When an O atom (bonded to 1 Si at 1.64 Å and 2 Hf at 2.17 to 2.27 Å; 2.1 Å from the defect's centre; 0.1 Å into the monoclinic HfO2 from the interface) at an O vacancy (charge +2; 0.7 Å into the monoclinic HfO2 from the interface) in a stack of m-HfO2(001) on a-SiO2 is calculated with HSE06 ΔSCF (remark: atoms' shifts narrowly missed their lab check; one small model of the interface), the core-level O 1s binding-energy shift (relative to the mean line inside the monoclinic HfO2 without the defect) is 2.03 eV. We ran r²SCAN+rVV10 on S on O's site near the interface of amorphous Al2O3 on monolayer MoS2 (6.6 Å into the amorphous Al2O3 from interface 1, at a site bonded to 3 Al, Fermi level at the VBM of monolayer MoS2, against orthorhombic S8 and O2 molecules) (remark: one site in one model; not checked against measurements) and found that its formation energy (charge +1) is 4.51 eV and its formation energy (charge 0) is 4.18 eV. We ran r²SCAN+rVV10 on rev-vdW-DF2 geometries on an ordered monolayer of the alcohol C4H10O (R-OH → RO* + ½ H2, R = butyl) on (100) face of bare copper (4.51 molecules per square nanometre, with 2 in the computational cell) (remark: not checked against measurements) and found that its reaction energy per molecule (from the uncoated surface and the gas, negative if favourable) is -0.90 eV and its work function of the uncoated surface is 4.65 eV. When an individual Hf atom on the (111) surface of Pd is calculated with DFT (PBEsol), the distance to the nearest Pd atom (at its lowest site) is 2.38 Å, the height above the clean surface's outermost atom (at its lowest site) is 1.70 Å, the Bader charge (at its lowest site) is 1.36 e, the magnitude of its Hirshfeld spin moment (at its lowest site) is 0.00 μB and the energy in the hcp hollow less that in the fcc hollow is -0.084 eV. When an O atom (bonded to 1 Ga and 2 Zn; 3.27 Å from the defect) at interstitial H (charge -1; as a hydroxyl; nearest metals Ga at 2.4 Å, Zn at 2.5 Å, Zn at 2.5 Å, Ga at 2.8 Å and Ga at 3.0 Å) in amorphous Ga-Zn oxide (Ga:Zn = 1:1) is calculated with DFT (r2SCAN) (remark: such values missed their lab check; a learned potential made the glass; metals trap two of the electrons; the sign means little, as η is near 1), the quadrupole coupling C_Q of ¹⁷O is -4.16 MHz and the field-gradient asymmetry η is 0.92. When the gas-phase reaction of Rh(CH2CHCH2)(CO) with SiH2Cl2 giving the oxidative-addition product Rh(CH2CHCH2)(SiH2Cl)Cl(CO) is calculated with transition-state theory with Eckart tunneling on PW6B95-D3(BJ)//ωB97X-D3(BJ) (remark: the same calculation in ωB97M-V missed its lab check on rates; part of the path wasn't followed, so the barrier may be higher; a lower saddle may exist; overstated, as the saddle lies below the reactants; may be far slower at low pressure), the log10 of the rate constant in cm³ molecule⁻¹ s⁻¹ (100 °C, high-pressure limit) is -9.6, the log10 of the rate constant in cm³ molecule⁻¹ s⁻¹ (200 °C, high-pressure limit) is -9.7, the log10 of the rate constant in cm³ molecule⁻¹ s⁻¹ (300 °C, high-pressure limit) is -10.4 and the log10 of the rate constant in cm³ molecule⁻¹ s⁻¹ (400 °C, high-pressure limit) is -11.0. We ran DFT (PBEsol) on a CuInP2S6-type monolayer of CuGaP2Se6 in its polar form (the polar form is taken with its dipole pointing up, doped by two symmetric gates, carriers at 300 K, atoms held fixed) (remark: not checked against measurements; rough if the carriers fill a light pocket) and found that its Fermi level minus the valence band maximum with 10×10¹³ holes per cm² is -109 meV, its Fermi level minus the valence band maximum with 3×10¹³ holes per cm² is -38 meV, its Fermi level minus the valence band maximum with 1×10¹³ holes per cm² is 3 meV, its Fermi level minus the conduction band minimum with 1×10¹³ electrons per cm² is 149 meV and its Fermi level minus the conduction band minimum with 3×10¹³ electrons per cm² is 352 meV. We ran LAK on r²SCAN geometries on an O atom (neighbours Ga at 1.78 Å (which has 4 O), Ga at 1.80 Å (4 O); 3.77 Å from the defect) at an O vacancy (charge 0; the missing O was bonded to 1 In and 2 Ga; nearest metals Ga at 1.4 Å, Ga at 1.5 Å, In at 3.3 Å, In at 3.4 Å and Ga at 3.5 Å) in amorphous In-Ga-Zn oxide (In:Ga:Zn = 1:2:1) (remark: such values missed their lab check; a learned potential made the glass; includes a lasting rearrangement of the glass) and found that its quadrupole coupling C_Q of ¹⁷O is -6.97 MHz and its field-gradient asymmetry η is 0.26. We ran DFT (PBEsol) on adsorbed atomic S on the (0001) surface of Ru in P63/mmc (unreconstructed, with the A step (close-packed, with a square microfacet), on the vicinal (01-19) surface with terraces 10.5 Å wide on average, between A and B steps in turn, one S per 8.1 Å of step, with S in the terrace's middle, in an fcc hollow, bonded to 3 Ru of the terrace) and found that its height above the unrelaxed terrace is 1.71 Å and its shortest S-Ru distance is 2.31 Å. When C2H6 on hydroxylated rutile SnO2(110) (4.7 terminal OH, 4.7 bridging OH per nm²) (molecularly adsorbed at 0.78 per nm²) is calculated with r²SCAN+rVV10, the deformation energy of the surface is 0.00 eV, the deformation energy of the adsorbate is 0.00 eV, the interaction energy of the deformed adsorbate and surface is -0.26 eV and the nonlocal dispersion term of the adsorption energy is -0.17 eV. When O in-diffusion at the Si-terminated (021) surface of C49-TiSi2 (axes a < c < b, the most weakly bound atom of an adsorbed layer of 4.9 O atoms/nm² (4 per cell), with the others left on the surface, from its most stable site on the surface to that up to 2.37 Å deep) is calculated with RPBE on rescaled rev-vdW-DF2 geometries (remark: not checked against measurements; the real surface would probably be partly covered by its own adatoms), the overall barrier (without zero-point energy) is 2.15 eV. When a wurtzite Ga0.67Sc0.33N(0001) film sandwiched between two Rh(111) electrodes under short-circuit boundary conditions (8 cation layers thick, ordered alloy with zigzag minority-cation chains, fcc Rh strained to match the film, abrupt interfaces, single domain, layers numbered from the interface the polarization points away from) is calculated with r²SCAN+rVV10 (remark: not checked against measurements), the mean cation Bader charge in cation plane 7 is 1.69 e and the mean cation Bader charge in cation plane 8 is 1.51 e. When a Zn atom (bonded to 4 O; 2.24 Å from the defect) at an O vacancy holding one H (charge -1; as H on metal; the missing O was bonded to 2 In and 2 Zn; nearest metals Zn at 1.7 Å, In at 1.9 Å, Zn at 2.2 Å, In at 2.4 Å and Zn at 3.3 Å) in a-InGaZnO (In:Ga:Zn = 3:1:1) is calculated with DFT (r2SCAN) (remark: such values missed their lab check; a learned potential made the glass; it may ionize in a larger cell; metals trap two of the electrons, and in HSE06 such forms are almost never as stable as charge +1), the quadrupole coupling C_Q of ⁶⁷Zn is 27.6 MHz and the field-gradient asymmetry η is 0.64. We ran DFT (r2SCAN) on Si on Ga's site with added H near the interface of Al2O3 on GaN(0001) (6.1 Å from the Al2O3/Ga-face GaN(0001) interface (interface 1), on the GaN side) (remark: one site in one model; shallow levels aren't counted; the passivant doesn't stay bonded at the defect) and found that its stable charge with the Fermi level at the VBM of GaN is 2 e and its stable charge with the Fermi level at the CBM of GaN is 0.00 e. We ran RPBE//rev-vdW-DF2 on SiH3Cl* dissociation to SiH2Cl* + H* on the (111) face of Si-terminated CoSi2 carrying 3.6 CO per nm² (slab area 1.12 × 10⁻¹⁴ cm² per cell) (remark: DFT didn't follow the whole path; the clean surface's value is doubtful; it binds differently on the clean surface) and found that its energy of the transition state less that on the clean surface, both relative to the gas is 0.52 eV. We ran DFT (r2SCAN) on Pd_Ba in tetragonal perovskite TiBaO3 (remark: the perfect host is probably unstable at 0 K; the spin is unsure) and found that its local moment on the Pd atom (charge -1, in its PAW sphere) is 0.80 μB.